formula, system, functional, remark, "Si 2p3/2 core ionization energy (relative to the vacuum level of the surface with no adsorbate, calibrated using one experimental peak) [eV]", Si 2p3/2 CLS relative to the substrate component [eV]
"bare Si(100), with buckled dimers (p(2×2))", "surface Si atom (bonded to 3 Si, and to C of the adsorbate; 0.4 Å below the adsorbate-free surface's top heavy atom; one of 4 alike) beside intact adsorbed hexafluorobutadiene, coverage 0.85 per nm²", HSE06 ΔSCF on r²SCAN+rVV10 geometries, "its lab check passed, but had no case like this", 104.35, 0.05